Compound & Functional & Result \\
\hline
Σ13(320) Cu grain boundary with S at interstitial site 1 and S substituted at the loose site & DFT (r2SCAN) & energy of segregation per defect -1.10 eV; excess volume per unit grain boundary area 1.84 Å \\
Σ11(332) grain boundary in molybdenum with carbon in interstice 3 and host atoms replaced by carbon at the large-volume site and oxygen at the small-volume site & r²SCAN (our DFT code, on a learned potential's structure, transmission mesh ang: 130) & specific grain boundary resistance 1.655 fΩ m² \\
H3Si–PH2 bond insertion by SiH(NH2) & MP2 (PySCF, basis: jun-cc-pV(Q+d)Z) & energy of reaction -162.29 kJ/mol \\
silicon contacted by amorphous Pt0.50Si0.50 (sample 1) with Sb in place of Si at site 1 of plane 4 (4 neighboring Si atoms) & DFT (r2SCAN) & excess volume introduced by the dopant 7.93 Å3; residual energy after dopant removal 0.00061 eV; unsigned residual change in volume following dopant removal 0.21 Å3 \\
Sn for Ge in plane 3 (site 4, with 4 Si as neighbours) at a contact of amorphous Ni0.50(Si,Ge)0.50 on Si0.5Ge0.5, sample 2 & r²SCAN (VASP, unrelaxed, spin orbit: False) & segregation energy with respect to a bulk site -0.17 eV; Φ_Bn shift 0.001 eV \\
O–Si⁴⁺–O hop of Te around site 1 (∠Si–O–Si = 119° and 138°) in model A of a-SiO2 & HSE06 (CP2K, on a learned potential's structure) & defect formation energy E_form, taking the atom in crystalline silicon as the reference 1.40 eV \\
Σ3 (110) twist grain boundary in Cu with substitutional C at the tight site & LDA (SIESTA, on a learned potential's structure, single-ζ) & specific grain boundary resistance 0.512 fΩ m² \\
B jump across Si(II)-O-Si(IV) bridge no. 19 (bond angle 144°) in model A of the SiO2/Si(001) interface at a strain of -1.2% & hybrid DFT (HSE06) & reaction energy of the hop 0.400 eV \\
Si(111)/SiO2 interfacial F hop (path Si⁰-Si³⁺-O, model A, entry #45, r(Si-Si) = 2.36 Å, θ(Si-O-Si) = 141°, charge -1) & HSE06 (VASP, on relaxed structures, arrangements: 3, force limit: 0.01) & reaction energy of the hop -1.50 eV \\
W Σ3(112) grain boundary with Si substituted at the tight site & r²SCAN (VASP, on a learned potential's structure, cutoff ev: 450, mesh ang: 32, semicore: True) & energy of segregation per defect -0.27 eV; E_GB 0.5 J m⁻² \\
oxygen chemisorbed on a one-atom-thick iridium overlayer on platinum on the (0001) face of ruthenium & the mean of r²SCAN and BEEF-vdW & adsorption energy of oxygen at a coverage of 1/4 ML -1.89 eV; E(swapped) − E(unswapped) for the top two layers under oxygen 0.057 eV/atom \\
Σ3(111) grain boundary in W with substitutional S at the tight site (2-fold supercell) & PET-MAD (a learned potential, grain ang: 18, relaxed ang: 13) & energy of segregation per defect -2.55 eV; excess volume per unit grain boundary area 0.529 Å \\
Ru (10-12) grain boundary with C at interstitial site 1 & r²SCAN (CP2K, on a learned potential's structure, mesh ang: 28, transmission mesh ang: 130) & specific grain boundary resistance 0.672 fΩ m² \\
substitutional indium impurity at the a-Ti0.62(Si,Ge)0.38-on-Si0.5Ge0.5 contact (sample 1, atomic plane 4, Si site 1, first shell of 2 Ge and 2 Si) & DFT (r2SCAN) & excess volume introduced by the dopant 7.99 Å3; residual energy after dopant removal 0.00044 eV; unsigned residual change in volume following dopant removal 0.019 Å3 \\
As jump along Si(0)–Si(II)–O at a rough interface between Si(001) and SiO2 (case 27, Si–Si distance 2.45 Å, Si–O–Si angle 142°) & PET-MAD (a learned potential) & reaction energy of the hop 1.14 eV; migration barrier E_m 1.98 eV \\
O-decorated Σ17(530) boundary in Mo (interstitial position 1) & DFT (r2SCAN) & energy of segregation per defect -2.34 eV; E_GB 0.78 J m⁻²; excess volume per unit grain boundary area 0.435 Å; specific grain boundary resistance 1.013 fΩ m² \\
silicon contacted by amorphous Ti0.33Si0.67 (sample 2) with S in place of Si at site 1 of plane 2 (4 neighboring Si atoms) & HSE06 + spin-orbit coupling & segregation energy with respect to a bulk site -2.11 eV; Φ_Bn shift -0.630 eV \\
atomic oxygen on the Co monolayer supported on Ni(111) & r²SCAN (VASP, free layers: 2, k points: 12, layers: 4) & adsorption energy of oxygen at a coverage of 1/4 ML -2.83 eV; work function shift at 1/4 ML coverage 0.48 eV \\
Si hopping along O-Si⁴⁺-O in amorphous SiO2, model E (around 32: Si-O-Si 120° and 133°) at +1.5% strain & r²SCAN (VASP, relaxed, cutoff ev: 650, force limit: 0.015) & reaction energy of the hop 0.540 eV \\
O/Ag(111) (ε = -2%) & the mean of r²SCAN and BEEF-vdW & adsorption energy of oxygen at a coverage of 1/4 ML -0.24 eV; incremental adsorption energy of O from 1/4 to 1/2 ML coverage 0.71 eV; E_ads(O) from 1/2 to 1 ML 1.69 eV; work function shift at 1/4 ML coverage 1.36 eV; perpendicular O vibrational frequency at 1/4 ML 386 cm⁻¹; E(swapped) − E(unswapped) for the top two layers under oxygen 0.00 eV/atom \\
F2(HO)Si-OSiF3 (g) & CCSD(T) at the basis limit & energy of reaction with the CF radical -0.984 eV \\
boron dopant replacing silicon at film site 8, next to 7 Ti and 1 Si atoms, in sample 1 of an amorphous Ti0.50Si0.50 contact to silicon & DFT (r2SCAN) & excess volume introduced by the dopant -6.39 Å3; residual energy after dopant removal 0.00040 eV; unsigned residual change in volume following dopant removal 0.25 Å3 \\
a Σ5(310) grain boundary in Cu & HSE06 (VASP, on a learned potential's structure, mesh ang: 17.5) & E_GB 0.785 J m⁻² \\
Ga for Si in the film (site 1, with 2 Ge and 2 Si as neighbours) at a contact of amorphous Ti0.50(Si,Ge)0.50 on Si0.5Ge0.5, sample 11 & a tunnelling model on HSE06 + spin-orbit coupling & base-10 logarithm of the contact resistivity in Ω·cm² -9.15 \\